DFT results

Compound; Symmetry; Case; Method; Surface energy [J/m2]
(101)-oriented VMo4Si3 surface; I4/mcm; 6.4 Å slab; r2SCAN meta-GGA; 2.54